diamond cubic Si in Fd-3m, Zn on Si's site next to a vacancy of Si, charge -2, spin 1, about C3v symmetry, nucleus: Si with 4 Si at 2.36 to 2.37 Å, 3.98 Å from the atom with the most spin, mean of 6 alike by DFT-HSE06 (remark: rough, as it's sensitive to the k-mesh; the isotropic part lacks core polarization) -> eigenvalue of A(²⁹Si) closest to zero -9.77 MHz, ²⁹Si principal hyperfine coupling constant (intermediate in magnitude) -10.1 MHz, ²⁹Si principal hyperfine coupling constant of largest magnitude -15.6 MHz